crystal	symmetry	system	functional	result
Pb₂Mg₂S₃Se	R3m, no. 160	-	evGW@r2SCAN	computed smallest direct gap 2.031 eV
W₂S₃Se	Cm, no. 8	+1.2% biaxial strain in the (100) plane	r2SCAN+D3(BJ)	lattice constant a 12.65 Å; lattice constant b 3.241 Å; lattice constant c 5.609 Å; density 7.922 g/cm³; mean distance to the nearest neighbour 2.432 Å; shortest distance from W to its first shell of neighbours 2.406 Å